According to PBEsol, Cu1 Mg1 P1 [F-43m, No. 216] has a formation enthalpy of -0.38 eV atom⁻¹.

According to optB86b-vdW, Hf2TiMnAl3 [P6mm] (+2% uniaxial strain along [11-20]) has a net spin moment of 0.16 μ_B/atom.

According to TM, F2 I1 Na1 [P63/mmc, No. 194] has a hole eff. mass (directional harmonic avg.) of 0.831 m0.

According to PBEsol, rock salt cadmium selenide has a density of states within about 0.2 eV of the Fermi energy of 0.312 states/eV per atom, an average vF of 4.184 10⁵ m/s, a Drude ħω_p (rms average over x, y and z) of 2.123 eV and a mean ρ0 × λ over crystal directions of 38.01 10⁻¹⁶ Ω m².

At the mBEEF level, Lu1 Mo1 N3 [Cmcm, No. 63] shows a theoretical energy band gap of 0.87 eV.

Experiment gives CoGa (Pm-3m) a = 2.875 Å (B2). At the r2SCAN level, B2 CoGa [Pm-3m] shows a unit cell dimension a of 2.844 angstrom, a mass density of 9.287 g/cm³, a nearest-neighbor distance averaged over all atoms of 2.463 angstrom, a distance from gallium to the closest atom in its first coordination shell of 2.463 angstrom and a maximum distance from Ga to its first-shell neighbors of 2.463 angstrom.

According to HSE03, C1 Ga1 La3 [Pm-3m, No. 221] (fixed Gd3GaC cell) has a density of states within about 0.2 eV of the Fermi energy of 0.575 states/eV per atom.

At the PBEsol level, MgGeP2 [I-42d] (at 1.5 GPa) shows a wavenumber of the lowest-lying optical phonon at the Brillouin zone centre (negative if imaginary) of 95.43 cm^-1.